First-principles data

TiNb2Sb (Ama2) was studied in DFT-r2SCAN, where its D(E) averaged from about 0.2 eV below to about 0.2 eV above E_F equals 1.092 states/eV per atom.